First-principles data

When a 5-layer stack of BN in Ab Ca Bc Ca Ac stacking (sites lettered from the bottom, anions in capitals) is calculated with HSE06 on r²SCAN+rVV10 geometries (remark: not checked against measurements), the difference in mean electrostatic potential at the atomic sites (layer 2 minus layer 1, counted from the bottom) is -91.3 mV, the difference in mean electrostatic potential at the atomic sites (layer 3 minus layer 2, counted from the bottom) is -113.5 mV, the difference in mean electrostatic potential at the atomic sites (layer 4 minus layer 3, counted from the bottom) is 112.2 mV and the difference in mean electrostatic potential at the atomic sites (layer 5 minus layer 4, counted from the bottom) is -19.0 mV. When a 5-layer stack of MoS2 in AbA BcB AbA CaC AbA stacking (sites lettered from the bottom, anions in capitals) is calculated with DFT (LDA) (remark: not checked against measurements), the difference in mean electrostatic potential at the atomic sites (layer 2 minus layer 1, counted from the bottom) is -66.4 mV, the difference in mean electrostatic potential at the atomic sites (layer 3 minus layer 2, counted from the bottom) is 79.8 mV, the difference in mean electrostatic potential at the atomic sites (layer 4 minus layer 3, counted from the bottom) is 81.1 mV and the difference in mean electrostatic potential at the atomic sites (layer 5 minus layer 4, counted from the bottom) is -95.0 mV. When a 5-layer stack of WSe2 in AbA CaC AcA BaB AbA stacking (sites labeled bottom to top, uppercase for anions and lowercase for cations) is calculated with rev-vdW-DF2 with spin-orbit coupling (remark: not checked against measurements), the difference in mean electrostatic potential at the atomic sites (layer 2 minus layer 1, counted from the bottom) is 60.1 mV, the difference in mean electrostatic potential at the atomic sites (layer 3 minus layer 2, counted from the bottom) is 1.9 mV, the difference in mean electrostatic potential at the atomic sites (layer 4 minus layer 3, counted from the bottom) is 50.9 mV and the difference in mean electrostatic potential at the atomic sites (layer 5 minus layer 4, counted from the bottom) is -8.8 mV.